## SnIrRuMg (F$\bar{4}$3m)
PBEsol results
remark: without LO-TO splitting
highest-frequency Γ mode without LO–TO splitting: 309 cm-1

## CrV$_{2}$HfC$_{4}$ (R3m)
PBEsol results
mean atomic volume: 9 Å³/atom

## NiFe$_{3}$Mn$_{4}$ (P$\bar{4}$m2)
r2SCAN results
remark: doubtful: it includes the strain energy of another functional's geometry
formation energy: 0.4 eV/atom

## IrAg$_{2}$I$_{6}$ (R$\bar{3}$)
optB86b-vdW results
average DOS within approximately ±0.2 eV of the Fermi level: 0.939 states/eV per atom

## cubic potassium cadmium trifluoride (Pm$\bar{3}$m)
HSE06 results
calculated direct band gap: 6.848 eV
median optical transition energy E$_{med}$: 16.26 eV

## TaPd (P4/nmm)
LDA+SOC results
mean atomic volume: 16 Å³/atom

## Pb3Cd2S4Se (R3m)
PET-OMat-S (machine-learned potential) results
remark: without LO-TO splitting
highest-frequency Γ mode without LO–TO splitting: 238 cm-1

## CdAg$_{2}$SiSe$_{3}$Te (Cm), 0.5 GPa
PBEsol results
K$_{0}$: 53 GPa